Simulation summary

1. AlN(0001), with three F for every four top Al atoms, surface Al atom (bonded to F and 3 N; 1.7 Å below the adsorbate-free surface's top heavy atom) beside intact adsorbed BCl3, coverage 1.00 per nm²: PBEsol ΔSCF on r2SCAN+rVV10 geometries (remark: its lab check passed, but had no case like this; the slab has an unscreened polarization field; the slab's own field lowers the top's lines by roughly 0.55 eV against the substrate's; its calibration, in a metal, may not carry over; a bond of the surface opens) EB(Al 2p3/2) (adsorbate-free surface E_vac = 0, calibrated to one experimental line) 79.54 eV
2. clean Al(111), Al atom (in C2H6Al; bonded to 2 C, and to 2 Al of the surface) of the adsorbed product of the step AlHMe2 → AlMe2* + H*, coverage 0.91 per nm²: r2SCAN ΔSCF on r2SCAN+rVV10 geometries (remark: its lab check passed, but had no case like this; the product may have lower forms) Al 2p3/2 core-level binding energy relative to EF (calibrated against one experimental peak) 72.33 eV, aluminum 2p3/2 core-electron binding energy shift (ΔCEBE) from the same level in the substrate -0.32 eV, initial-state component of the Al 2p3/2 binding energy shift with respect to the substrate line -0.65 eV, final-state term of ΔEB(Al 2p3/2) relative to the substrate peak 0.33 eV
3. bare amorphous Al2O3 substrate, surface Al atom (bonded to 3 O, and to Cl of the adsorbate; 0.2 Å below the adsorbate-free surface's top heavy atom) beside intact adsorbed ZrCl4, coverage 0.90 per nm²: HSE06 ΔSCF on r2SCAN+rVV10 geometries (remark: its lab check passed, but had no case like this; one small patch, and a learned potential made the glass; its calibration, in a metal, may not carry over; at best metastable, as a reacted form is lower) EB(Al 2p3/2) (adsorbate-free surface E_vac = 0, calibrated to one experimental line) 80.03 eV